First-principles data

Formula	Space group	Case	Method	ΔE_sub [eV]
AlRuCrHf	F-43m	Mo-for-Cr substitution, 1 out of 8	r²SCAN	0.95